Computed values

compound	symmetry	method	absolute value of eQV_zz/h at the antimony nucleus [MHz]	highest zero-field quadrupole resonance frequency of the Sb nuclei [MHz]	arsenic electric field gradient (V_zz) [×10²¹ V/m²]	EFG asymmetry parameter η at the As site	absolute value of eQV_zz/h at the arsenic nucleus [MHz]	highest zero-field quadrupole resonance frequency of the As nuclei [MHz]
Rh6CaSbAs3	P-6m2	DFT-r2SCAN	21.6	6.49	-6.26	0.52	47.0	24.6